Calculated properties

[RPBE] InNi2Sb [Pmn2_1]: volume per atom = 17.4 Å3/atom
[SevenNet-l3i5 (machine-learned potential)] Ba2NbO6Sn [P4/mmm]: volume per atom = 14.7 Å3/atom
[optB88-vdW] GeO4Sn3 [Cm], pressurized to 1.5 GPa: volume per atom = 17.5 Å3/atom
[DFT (r2SCAN)] Pb2SnSeTe2 [Imm2], +0.8% biaxial strain in the (010) plane: volume per atom = 32.9 Å3/atom
[EAM (force field)] MoW [Cmme], ε_biax = +1% in the (100) plane: volume per atom = 16.0 Å3/atom
[DFT (PBEsol)] KAsCO [R3m]: volume per atom = 27.5 Å3/atom
[PET-OMat-S (machine-learned potential)] CdZn2Te3 [Cm], Cm order with 50% unlike pairs: volume per atom = 31.7 Å3/atom
[DFT (r2SCAN)] Ga3P2Sb [P2/m]: volume per atom = 19.1 Å3/atom